{"formula": "Y3Ru2Sn", "sg": "P4/mmm", "xc": "PBEsol", "elastic constant C33 [GPa]": 105.3, "elastic constant C44 [GPa]": 40.20, "Poisson's ratio (Hill average)": 0.336, "longitudinal speed of sound in a polycrystal [km/s]": 4.346, "transverse speed of sound in a polycrystal [km/s]": 2.162, "elastic Debye temperature [K]": 261.2}
{"formula": "MnPt3", "sg": "P4/mmm", "case": "under biaxial strain of +2.4% in the (001) plane, other dimensions fixed", "xc": "PBEsol", "density of states within about 0.4 eV of the Fermi level [states/eV per atom]": 0.949, "largest spin moment on one atom [μB]": 3.421, "mean in-plane stress, positive in tension [GPa]": 11.29, "expt.": "unstrained MnPt3 (Cu3Au type, Pm-3m): ordered moment = 3.64 μB (for Mn, ordered state)"}
{"formula": "NaMgSbCl6", "sg": "P312", "xc": "r2SCAN", "lowest optical phonon at the zone centre (negative if imaginary) [cm⁻¹]": 35.62}
{"formula": "Ag2TcF6", "sg": "P-3m1", "xc": "vdW-DF3-opt2", "remark": "doubtful: it includes the strain energy of another functional's geometry", "formation energy [eV per atom]": -1.54}